Calculated properties

compound; system; functional; remark; result
step in which adsorbed MoO2(CH3)Br and adsorbed H react to give adsorbed MoO2Br and adsorbed CH4 on Mo(321); -; harmonic transition-state theory on RPBE//rev-vdW-DF2; only an estimate, as no saddle converged; "log10 of the forward rate constant in s⁻¹ (200 °C, per site at unit coverages) -1.9; log10 of the forward rate constant in s⁻¹ (300 °C, per site at unit coverages) 0.7; log10 of the forward rate constant in s⁻¹ (400 °C, per site at unit coverages) 2.5; log10 of the backward rate constant in s⁻¹ (300 °C, per site at unit coverages) -0.6"
CO2* → CO* + O* on Ru(0001) with 11.8 × 10¹⁴ O atoms/cm² present beforehand; in-plane cell area 1.02 nm²; harmonic transition-state theory on rev-vdW-DF2; this method missed its lab check on clean surfaces' barriers; "log10 of the forward rate constant in s⁻¹ (200 °C) -3.1; log10 of the forward rate constant in s⁻¹ (300 °C) -0.6; log10 of the forward rate constant in s⁻¹ (400 °C) 1.1; log10 of the backward rate constant in s⁻¹ (300 °C, per site at unit coverages) -0.1; log10 of the reaction probability per collision from the gas (300 °C, if the layer doesn't block it) -13.0"